Simulation summary

Calculations on a free-standing 0.61 nm diameter [110] nanowire of Al3Ti (I4/mmm) (D022 structure, 10 atoms per repeat, as Al7Ti3) with PBEsol on rescaled r2SCAN geometries yield a largest local magnetic moment on any atom of 1.00 μ_B, a minimum local magnetic moment (negative if antiparallel to the largest) of 0.00 μ_B and a net magnetic moment per 10-atom cell (sum of atomic moments) of 2.43 μ_B.
With HISS, we obtain for H_i in a-In-Ga-O (In:Ga = 3:1) (mean over sites, Fermi level at the conduction band minimum, against ½H<sub>2</sub>) (remark: a learned potential made the glass; not checked against measurements) a formation energy in charge state +1 of -0.60 eV.